Simulation summary

Compound & Symmetry & Case & Theory & Remark & Result \\
\hline
TiNb15 & Pm-3m & neutral Nb vacancy (site 4 of 4), 32-atom cell & DFT-PBEsol & - & density of states N(E) averaged over approximately E$_F$ ± 0.4 eV 1.305 states/eV per atom \\
Y$_2$Cr$_2$C$_3$ & No. 12 & - & MACE-MPA-0 (machine-learned potential) & - & heat of formation -0.4 eV/atom \\
Ba$_2$Au$_3$Sn$_4$Ge & No. 115 & neutral Au vacancy defect (5-fold site), periodic cell with 30 atoms & AM05 & - & density of states N(E) averaged over approximately E$_F$ ± 0.4 eV 0.407 states/eV per atom \\
CaCu2GeS4 & I-42m & (100) surface, 14.5 Å film & DFT-HSE06 & - & ionization potential (IP) 5.8 eV \\
Sr2PdNi3Sn4 & P-4m2 & neutral Sn vacancy (site 2 of 3), 30-atom cell & optB88-vdW & - & density of states N(E) averaged over approximately E$_F$ ± 0.4 eV 0.696 states/eV per atom \\
TaPt$_2$Se$_3$Te$_3$(0 1 0) & No. 8 & d$_{slab}$ = 7.7 Å & MACE-MPA-0 (machine-learned potential) & - & surface energy γ 0.4 J/m² \\
TiCoSi & P-62m & Au substituting for Si (next to 6 Co and 3 Ti), 16.7% Au & HSE12s & doubtful: the average over energy may be far from the value at the Fermi level itself, and can even change the other way & density of states N(E) averaged over approximately E$_F$ ± 0.4 eV 0.386 states/eV per atom \\
PtAg(10$\bar{1}$1) & No. 166 & d$_{slab}$ = 9.6 Å & PET-OMat-S (machine-learned potential) & - & surface energy γ 1.1 J/m² \\
Ba2H3I & P-3m1 & (11-20) surface, 4.4 Å film & DFT-r2SCAN & - & electron affinity χ 1.2 eV \\
K2AgCuF6 & I4/mmm & - & mTASK & - & density of states N(E) averaged over approximately E$_F$ ± 0.4 eV 0.319 states/eV per atom \\
Zr$_2$O(0 0 1) & No. 136 & d$_{slab}$ = 4.9 Å & HSE12s & - & density of states N(E) averaged over approximately E$_F$ ± 0.2 eV 0.554 states/eV per atom \\
LiAlSe2 & Pna21 & (010) surface, 16.5 Å film & revTPSS & - & ionization potential (IP) 6.3 eV \\
Nb2Ni & I4/mcm & - & DFT (LDA) & doubtful: it includes the strain energy of another functional's geometry & heat of formation -0.2 eV/atom \\
Hf3Zr2C5 & I4/mmm & (110) surface, 9.3 Å film & HISS & - & density of states N(E) averaged over approximately E$_F$ ± 0.2 eV 0.087 states/eV per atom \\
Mg$_6$VCrO$_8$ & No. 123 & neutral Mg vacancy defect (site 1 of 3), periodic cell with 32 atoms & PBEsol+DMFT & - & max. long-lived d moment (PM state) 2.950 μB; largest instantaneous d-shell magnetic moment 3.053 μB \\
Mn$_4$CrSe$_8$ & No. 166 & Ge on the Mn site (site 1 of 2), site fraction 1/8 & DFT-r2SCAN & - & lattice parameter a 7.333 angstrom; length of lattice vector c 18.21 angstrom; mean dopant–neighbour distance over the 6 closest atoms 2.674 angstrom; volume change per atom 1.296 % \\
BaAg$_5$Zn$_2$ & No. 71 & - & DFT-r2SCAN & - & density of states N(E) averaged over approximately E$_F$ ± 0.2 eV 0.401 states/eV per atom \\
PdNi3In6 & P3m1 & (11-20) surface, 6.6 Å film & DFT-HSE06 & - & workfunction 4.4 eV \\
IrAl$_5$ & No. 140 & neutral Kr interstitial, 24-atom supercell, Ir-rich conditions & DFT-r2SCAN & - & formation energy 6.6 eV \\
Mg$_2$SiO$_4$ & No. 164 & Pd on the Mg site (site 1 of 2), site fraction 1/8 & LAK & doubtful: it includes the strain energy of another functional's geometry & energy of substitution 5.4 eV \\
IrAsTe & No. 31 & - & DFT-PBEsol & without LO-TO splitting & top zone-centre optical mode 271 cm^-1 \\
Ca$_3$Co$_4$Ga$_2$ & No. 12 & - & PET-OMat-S (machine-learned potential) & - & V/N 19 Å3/atom \\
La2AgCu3As4 & P-4m2 & - & SOGGA & - & density of states N(E) averaged over approximately E$_F$ ± 0.4 eV 0.227 states/eV per atom \\
Mg$_4$Pd$_3$Au & No. 166 & neutral Pd on the Au site, periodic cell with 32 atoms & GAM & - & density of states N(E) averaged over approximately E$_F$ ± 0.4 eV 0.369 states/eV per atom \\